Calculated properties

Calculations on one Re atom on suspended single-layer 1H-WSe₂ with a pair of neighbouring V_Se in the upper face (at the energy maximum along the penetration reaction coordinate) with r²SCAN+rVV10 yield a sheet deformation energy of 3.62 eV.